Computed values

We ran GGA-PBEsol on the (101) surface plane of Re2Ba2O9 (space group P4/nmm, No. 129) and found that its E_surf is 0.4 J/m².
We ran r²SCAN on Be4Hf3C5 (space group R-3m, No. 166) and found that its ρ is 8.99 g/cc, its E_hull (compound itself excluded from the hull) is 39 meV atom⁻¹, its cohesive energy per atom is 6.68 eV atom⁻¹ and its DOS at the Fermi level is 0.07 per eV per atom.
We ran r2SCAN+U on La3VO6 (space group Cmc21) (remark: the magnetic order is undecided) and found that its magnetization M is 0.2 μ_B/atom.
When K5CuO4 (space group P2_12_12_1, No. 19) is calculated with r2SCAN+U, the ΔH_f is -1.2 eV atom⁻¹.
When Co4YLu (space group P-3m1, No. 164) (spin-paired calculation) is calculated with r²SCAN, the ρ is 9.68 g/cc, the cohesive energy per atom is 4.53 eV atom⁻¹ and the DOS at the Fermi level is 0.81 per eV per atom.
When IrMo6Ge (space group Pm-3, No. 200) is calculated with isotropic Eliashberg theory in r2SCAN, the superconducting critical temperature T_c from the isotropic Eliashberg equations is 0.4 K.
When Pt3BaGe2 (space group P6/mmm, No. 191) is calculated with r²SCAN, the bulk modulus is 121 GPa.
We ran r²SCAN on InSr2 (space group Pnma, No. 62) and found that its modulus of rigidity is 12 GPa and its modulus of elasticity is 30 GPa.
When the (01-14) surface of TiNb2 (space group P-3m1) is calculated with r2SCAN+rVV10, the workfunction is 4.6 eV.
When ZnBe3Se4 (space group P-43m) (temperature: 300) is calculated with Boltzmann equation in r2SCAN+rVV10, the r2SCAN BTE lattice thermal conductivity at 300 K, averaged over x, y and z is 28.73 W/mK, the minimum over directions of the lattice thermal conductivity (LTC) at 300 K using r²SCAN with a dispersion correction is 28.7 W/mK, the κ_L,max/κ_L,min at 300 K (r2SCAN, BTE) is 1.00, the mean relative phonon linewidth at 300 K (BTE, r2SCAN) is 0.48 % and the relative coherence contribution to the lattice thermal conductivity at 300 K (BTE, r2SCAN) is 0.65 %.
When Al3Cs3OSe5 (space group P-1, No. 2) is calculated with r²SCAN, the bulk modulus is 13 GPa.
We ran r²SCAN on the (001) surface plane of PtW (space group Pmma, No. 51) and found that its E_surf is 2.4 J/m².
When Rb3MoO4 (space group P21/c) is calculated with r2SCAN+U, the ΔH_f is -2.0 eV atom⁻¹.
When Ti7Si4N13 (space group R-3m, No. 166) is calculated with r²SCAN, the lowest plasma energy ħω_p over all polarisations is 0.02 eV, the plasma frequency anisotropy ω_p,mid/ω_p,max along the principal axes is 1, the solar absorptance of a flat surface is 48 %, the visible light transmittance of a film 200 nm thick is 10 %, the quasi-static Q_LSPR (−ε_1/ε_2) at 555 nm is 0.00 and the reflectivity R(λ = 555 nm) is 7 %.
We ran r2SCAN+rVV10 on LiBe2InTe4 (space group I-4) and found that its bulk modulus is 45 GPa.
We ran r²SCAN on Au3Pt (space group I4/mmm, No. 139) and found that its ΔH_f is 0.0 eV atom⁻¹.